DFT results

crystal  functional  remark  rate per path of exchange with a surface atom (25 °C) [s⁻¹]  rate per path of exchange with a surface atom (100 °C) [s⁻¹]  rate per path of exchange with a surface atom (250 °C) [s⁻¹]  rate per path of exchange with a surface atom (400 °C) [s⁻¹]
a single Au adatom on Al(111) under 1.5% of biaxial tension  transition-state theory on PBEsol with r2SCAN+rVV10's prefactor  not checked against measurements; the prefactor is assumed, and may be tenfold off  27000  970000  5.7e+07  5.5e+08